Simulation summary

Compound & Symmetry & Theory & Result \\
\hline
NiC3Bi & R-3m, rhombohedral & r2SCAN+rVV10 & density 6.57 g/cm³; energy above competing phases 90 meV/atom; cohesive energy 6.03 eV/atom; states at Fermi level 0.34 per eV per atom \\
Ba2Ca(BO3)2 & C2/m, monoclinic & r2SCAN+rVV10 & theoretical least direct gap 4.83 eV \\
yttrium scandium aluminum boride Y3Sc2Al5B20 & Cmmm, orthorhombic & PBEsol, quasi-harmonic to first order & mean linear thermal expansion at 300 K by PBEsol 7.3 10⁻⁶/K; mean linear thermal expansion from 300 to 1000 K by PBEsol 9.5 10⁻⁶/K; mean Grüneisen parameter at 300 K by PBEsol 1.42; thermal pressure coefficient at 300 K by PBEsol 3.87 MPa/K \\
Ca2(AsO4)Cl & Pbcm & G₀W₀@r2SCAN & theoretical excess of the least direct gap over the band gap by G0W0, before the exciton 0.02 eV \\